DFT results

a single Ag adatom at a B step (with a triangular microfacet) of Al(111); r²SCAN+rVV10 (remark: this method missed its lab check on barriers); upper-terrace diffusion barrier (hopping) 0.066 eV; activation energy for adatom hopping along the foot of the step 0.469 eV; E_hop for descent over the step (from the upper edge) 0.216 eV; Ehrlich-Schwoebel (ES) barrier, hopping mechanism, as descent saddle minus terrace saddle 0.133 eV; step-down diffusion barrier via atomic exchange, relative to the upper-edge site 0.085 eV; ΔEES for the exchange mechanism, ETS(descent) − ETS(terrace) 0.001 eV
isolated Ta adatom at the A-type step (square microfacet) of Os(0001); PBEsol (remark: the same calculation in r2SCAN+rVV10 missed its lab check on barriers); upper-terrace diffusion barrier (hopping) 0.594 eV; activation energy for adatom hopping along the foot of the step 1.222 eV; E_hop for descent over the step (from the upper edge) 1.270 eV; Ehrlich-Schwoebel (ES) barrier, hopping mechanism, as descent saddle minus terrace saddle 0.820 eV; step-down diffusion barrier via atomic exchange, relative to the upper-edge site 0.934 eV; ΔEES for the exchange mechanism, ETS(descent) − ETS(terrace) 0.484 eV
a single W adatom at a close-packed step of Ir(100); r²SCAN+rVV10 (remark: this method missed its lab check on barriers; the adatom is metastable, as it's lower once it enters or rearranges the surface); upper-terrace diffusion barrier (hopping) 1.741 eV; activation energy for adatom hopping along the foot of the step 1.285 eV; E_hop for descent over the step (from the upper edge) 2.099 eV; Ehrlich-Schwoebel (ES) barrier, hopping mechanism, as descent saddle minus terrace saddle 0.670 eV; step-down diffusion barrier via atomic exchange, relative to the upper-edge site 1.113 eV; ΔEES for the exchange mechanism, ETS(descent) − ETS(terrace) -0.316 eV
isolated Pt adatom at the B-type step (triangular microfacet) on Ru(0001); RPBE (remark: the same calculation in r2SCAN+rVV10 missed its lab check on barriers); upper-terrace diffusion barrier (hopping) 0.292 eV; activation energy for adatom hopping along the foot of the step 0.614 eV; E_hop for descent over the step (from the upper edge) 0.330 eV; Ehrlich-Schwoebel (ES) barrier, hopping mechanism, as descent saddle minus terrace saddle 0.061 eV; step-down diffusion barrier via atomic exchange, relative to the upper-edge site 0.884 eV; ΔEES for the exchange mechanism, ETS(descent) − ETS(terrace) 0.615 eV